{"compound": "Li6V2CrF18", "space_group": "C2/m", "method": "PBE+U", "V/N [Å³/atom]": 11.0}
{"compound": "NiCoFe₂", "space_group": "P3m1", "method": "EAM (force field)", "remark": "without LO-TO splitting", "highest-frequency Γ mode without LO–TO splitting [cm⁻¹]": 291}
{"compound": "Mo₂SSeTe₂", "space_group": "P3m1", "method": "HSE06@PBE", "computed VBM–CBM gap [eV]": 0.85}
{"compound": "ZnCdO₂", "space_group": "P3m1", "method": "DFT (LDA)", "remark": "doubtful: it includes the strain energy of another functional's geometry", "formation enthalpy [eV/atom]": -1.41}